Calculated properties

We ran rigid-ion Morse (force field) on SnSi3O8 [Immm] (remark: doubtful: the cell and its end members may not have kept one structure) and found that its energy of mixing from SnO2 and SiO2 in the P42/mnm structure is 88.09 meV/atom.